DFT results

According to r²SCAN+rVV10//rev-vdW-DF2, the BN(a) → B(a) + N(a) dissociation step on the Al/Ni-terminated NiAl(110) facet (remark: not checked against measurements) has a reaction energy at infinite separation of the adsorbed species of 0.63 eV.